First-principles data

DFT-r2SCAN predicts that Mn₂Co₂Ni₂SnGe in P4̄m2, no. 115 (element: Ni) has an average screening-induced shift of the nickel 2p3/2 level of -0.41 eV.